DFT results

According to a mean-field microkinetic model on rev-vdW-DF2 (worse than guessing on published processes), thermal ALD of rhodium on Rh(211) with RhCp(C2H4)2 as the precursor, O3 as the first co-reactant and H2 as the second (doses: 10 Pa for 2 s then 100 Pa for 10 s then 100 Pa for 10 s, with 5 s purges) (remark: this model missed its lab check; every site acts as a step edge in the model; the precursor already loosens a ligand as it lands; the model has no sink for the precursor's carbon, so any that stays limits growth; saturation is unsure, as dense layers rebuild the surface; no growth of Rh; that may be false, as this functional puts deposition too far uphill) has a net Rh growth per cycle (100 °C) of 0.013 atoms/nm².